DFT-r2SCAN run on Sc2SiS(11-20) slab (R-3m), 5.5 Å thick film finished: mean distance to the nearest neighbour = 2.629 Å, distance between the film's outermost nuclei = 4.216 Å, shortest distance between two atoms = 2.579 Å